Y₈C₃N (space group R-3m); linear response in LDA; maximum Stoner factor 1.08
HfNi3Ge2 (space group C2/m); linear response in LDA; maximum Stoner factor 0.59